First-principles data

AlN (aluminum nitride), beryllium–vacancy defect pair (Be_{Al}–V_{N}), charge +1, spin 1/2, about Cs symmetry, nucleus: N with 4 Al at 1.85 to 1.91 Å, 1.85 Å from the atom with the most spin, mean of 2 alike | HSE06 | principal component of A(¹⁴N) with the smallest absolute value: 4.18 MHz | ¹⁴N principal hyperfine coupling constant (middle by magnitude): 4.25 MHz | ¹⁴N HFC tensor principal value of greatest magnitude: 8.61 MHz | core polarisation term of the ¹⁴N isotropic HFCC: -1.27 MHz